Simulation summary

r²SCAN shifted to the HSE06 gap predicts that monoclinic KVO$_{2}$(SO$_{4}$)·3H$_{2}$O (space group P2$_{1}$) has a direct optical absorption onset E$_{onset}$ at 1 μm⁻¹ of 4.75 eV, a calculated optical absorption onset relative to E$_{g}$ of 0.07 eV, a direct optical absorption onset E$_{onset}$ at 10 μm⁻¹ of 4.98 eV, a direct optical absorption coefficient α at λ = 589 nm of 0.00 per μm and a photovoltaic efficiency limit of a 0.5 μm film from direct optical transitions of 0.0 %.